Simulation summary

NiO4Rb4 (#12), (010)-oriented surface, 6.3 Å film by DFT (PBEsol) -> surface energy 0.38 J/m²